VASP (PBEsol, Makov-Payne) predicts that Sn-doped HfO₂ (isolated dopant, Δμ(O) = −2 eV) has a thermal ionisation energy of the first trapped electron of 0.444 eV, an optical detrapping energy of the first captured electron of 1.40 eV and an E_b of 0.000 eV.
VASP (PBEsol, Makov-Payne) predicts that fourfold vacancy beside Sn and Ga in Y2O3 at Δμ(O) = −3 eV has a thermal ionisation energy of the first trapped electron of 2.53 eV and an optical detrapping energy of the first captured electron of 3.84 eV.
VASP (PBEsol, Makov-Payne) gives threefold F beside Ge and La in ZrO2 at Δμ(O) = −3.7 eV a thermal ionisation energy of the first trapped electron of 0.606 eV, an optical detrapping energy of the first captured electron of 2.03 eV and an E_b of 0.845 eV.